First-principles data

CoSc4C2O (P63/mmc)
functional: DFT (PBEsol)
formation energy from the elements: -1.1 eV per atom

Li2BeCl4 (I-42m)
functional: HSEsol
formation energy from the elements: -1.8 eV per atom
experiment: Li2BeCl4 (phase not stated): formation enthalpy -1320 kJ/mol (298 K)